DFT results

crystal; symmetry; case; functional; remark; result
Ga₃AlCu₈Nb₄; I4/mmm; -; r2SCAN; -; "average DOS within approximately ±0.4 eV of the Fermi level 0.497 states/eV per atom; ΔE_mix vs. P4/mmm NbCu₂Al and P4/mmm NbCu₂Ga -0.684 meV per atom"
PtNi5GeSi5; Pm; neutral Ni vacancy (site 4 of 5), 24-atom cell; HSE06; -; average DOS within approximately ±0.4 eV of the Fermi level 0.228 states/eV per atom
W₃Nb₂Si₃C₈; P3m1; In_{Nb} (site 1 of 2), 12.5% In-doped; HSEsol; -; average DOS within approximately ±0.4 eV of the Fermi level 0.322 states/eV per atom
Al₃Cu₈Ni; C2; Li_{Cu} (site 5 of 5), sublattice concentration 1/32; HSE12s; -; average DOS within approximately ±0.4 eV of the Fermi level 0.259 states/eV per atom
Pd₂Sc₂Ge; C2/c; -; vdW-DF3-opt1; -; average DOS within approximately ±0.4 eV of the Fermi level 0.574 states/eV per atom
CaLa2CSn; P2/m; In substituting for Sn, 1 in 6; HSE06; -; average DOS within approximately ±0.4 eV of the Fermi level 0.363 states/eV per atom
AlPd₆Ta; P4/mmm; -; HSE06; -; average DOS within approximately ±0.4 eV of the Fermi level 0.146 states/eV per atom
HfTaPd6; P63/mmc; neutral Pd-on-Hf antisite, 32-atom cell; PBEsol; -; average DOS within approximately ±0.4 eV of the Fermi level 0.393 states/eV per atom
VMo₃Se₈; Imm2; Vac_{Se}⁰ (site 4 of 4), 24 atoms per supercell; r²SCAN+rVV10; -; "average DOS within approximately ±0.4 eV of the Fermi level 0.229 states/eV per atom; spin polarization near the Fermi level -9.17 %; net spin magnetic moment per cell 1.792 μ_B; maximum local spin moment 1.235 μ_B"
Sn₂Au₃Ca₂; C2/m; V_{Ca}⁰ (next to 6 Au, 2 Ca and 6 Sn), 42 atoms per supercell; PBEsol; -; average DOS within approximately ±0.4 eV of the Fermi level 0.359 states/eV per atom
Ru₃Mo₂Si₃Ge₂; P2/m; V_{Ge}⁰, 30 atoms per supercell; HSE06; -; average DOS within approximately ±0.4 eV of the Fermi level 0.367 states/eV per atom
LaScGa6; P4/mmm; -; optB86b-vdW; -; average DOS within approximately ±0.4 eV of the Fermi level 0.454 states/eV per atom
Ni₅Si₃; P6₃/mcm; Al_{Ni} (8-fold site), sublattice concentration 1/20; r²SCAN-L; -; average DOS within approximately ±0.4 eV of the Fermi level 0.350 states/eV per atom
AuMn₂S₄; Fd-3m; Mn_{Au}⁰, 28 atoms per supercell; optPBE-vdW; -; "average DOS within approximately ±0.4 eV of the Fermi level 0.598 states/eV per atom; spin polarization near the Fermi level -65.60 %; net spin magnetic moment per cell 23.62 μ_B; maximum local spin moment 3.668 μ_B"
HgCs; P-1; Al_{Hg} (7-fold site), sublattice concentration 1/16; HSE06; -; average DOS within approximately ±0.4 eV of the Fermi level 0.597 states/eV per atom
GaV₈C₄; P-1; -; LDA; -; average DOS within approximately ±0.4 eV of the Fermi level 0.706 states/eV per atom
TiWHf₂O₈; C2; V_{Hf}⁰, 36 atoms per supercell; r²SCAN+D3(BJ); doubtful: the average over energy may be far from the value at the Fermi level itself, and can even change the other way; average DOS within approximately ±0.4 eV of the Fermi level 0.180 states/eV per atom
AlRu₂Sc₈; Cm; Zr_{Sc} (5-fold site), sublattice concentration 1/24; HISS; -; average DOS within approximately ±0.4 eV of the Fermi level 0.508 states/eV per atom
RuPdCaGe₂; I-4m2; Geᵢ⁰, 25 atoms per supercell; r2SCAN; -; average DOS within approximately ±0.4 eV of the Fermi level 0.432 states/eV per atom
ZnIr₄Ca₂Si₃; P-4m2; -; PBEsol; -; average DOS within approximately ±0.4 eV of the Fermi level 0.352 states/eV per atom
Tl₃Sr₅; Fmmm; V_{Tl}⁰ (site 1 of 3), 32 atoms per supercell; r2SCAN; -; average DOS within approximately ±0.4 eV of the Fermi level 1.032 states/eV per atom
WTa₂Zr₃C₆; P1; Si_{C} (next to 2 Ta, 1 W and 3 Zr), sublattice concentration 1/18; PBEsol; -; average DOS within approximately ±0.4 eV of the Fermi level 0.310 states/eV per atom
Y2PtSi3; P6/mmm; Hf substituting for Y (next to 12 Si), 1 in 8; LDA; -; average DOS within approximately ±0.4 eV of the Fermi level 0.330 states/eV per atom
Sn₃Nb₂; Cmce; -; HSE06; -; average DOS within approximately ±0.4 eV of the Fermi level 0.442 states/eV per atom
rock salt zirconium monocarbide; -; Sc_{Zr}, sublattice concentration 1/16; PBEsol; -; average DOS within approximately ±0.4 eV of the Fermi level 0.171 states/eV per atom
Al₄CuPd₂; P4/mmm; In_{Al}, sublattice concentration 1/16; vdW-DF-C09; -; average DOS within approximately ±0.4 eV of the Fermi level 0.299 states/eV per atom
Sn₂LaLi; Cmcm; Lu_{La}, 25% Lu-doped; HSEsol; doubtful: the cells may differ in a second way, such as a distortion that only some of them made, so their differences needn't come from the stated change; average DOS within approximately ±0.4 eV of the Fermi level 0.211 states/eV per atom
Ti₂ZrTe₆; P-31m; -; rev-vdW-DF2; -; average DOS within approximately ±0.4 eV of the Fermi level 0.508 states/eV per atom
CuLa₃; P4/mmm; Sr_{La} (12-fold site), sublattice concentration 1/24; r2SCAN; -; average DOS within approximately ±0.4 eV of the Fermi level 1.284 states/eV per atom
Nb₂TaGe₂; P4/mbm; As_{Ge}, sublattice concentration 1/12; r2SCAN; -; average DOS within approximately ±0.4 eV of the Fermi level 0.525 states/eV per atom
Ru₂Ge₃; I4/mmm; -; PBEsol; -; "average DOS within approximately ±0.4 eV of the Fermi level 0.719 states/eV per atom; spin polarization near the Fermi level 3.65 %; maximum local spin moment 0.404 μ_B"
Au₂Nb₃; I4/mmm; -; vdW-DF3-opt1; -; average DOS within approximately ±0.4 eV of the Fermi level 0.673 states/eV per atom